* cubic CoNiCuSi [F-43m]: HSE06 hybrid DFT (remark: doubtful) maximum local spin moment 1.670 μB
* trigonal RbLiRuF6(11-20) surface [P312], film 5.3 angstroms in thickness: r2SCAN meta-GGA (remark: doubtful: the run may have ended in a false, metastable or unconverged electronic or spin state) maximum local spin moment 1.243 μB
* Cs2TlMnCl6, (110) slab, thickness t ≈ 8 Å (ordered-cell indices), Br substitution at the outermost Cl sites: HSEsol maximum local spin moment 4.076 μB
* SrBi2S4 [Cmcm], As substituting for S (next to 4 Bi), 1 in 16: HSE06 hybrid DFT (remark: doubtful: differences from other cells or methods may come from unequal k-meshes, smearings or other settings) maximum local spin moment 0.596 μB
* fluorite neptunium(IV) oxide(1 1 0) surface, film 3.8 angstroms in thickness: PBEsol+U maximum local spin moment 3.071 μB
* monoclinic CrClBr2 [C2/m], isolated sheet, layer count 1: LAK maximum local spin moment 3.002 μB
* rhombohedral RbErO2 [R-3m]: HISS maximum local spin moment 2.968 μB
* wolframite-type iron(III) vanadate(0 0 1) surface, film 9.5 angstroms in thickness: HSE06 hybrid DFT (remark: not the ground state) maximum local spin moment 4.049 μB
* LiCrSe2, (11-20) film, about 7 Å thick ({110} on the underlying cubic axes): EV93 maximum local spin moment 3.042 μB
* FeBi2HfO6 [P21/c], (010) surface, 6.0 Å film: AM05 maximum local spin moment 3.776 μB
* monoclinic Na3SbCo2O6(0 1 0) surface [C2/m], film 9.1 angstroms in thickness: r2SCAN+rVV10 maximum local spin moment 2.634 μB
* rhombohedral BaCa2As2O8 [R-3], neutral arsenic vacancy (V_As), supercell of 26 atoms: DFT (PBEsol) (remark: doubtful: the cell, or its vacuum, may be too small for this result) maximum local spin moment 0.463 μB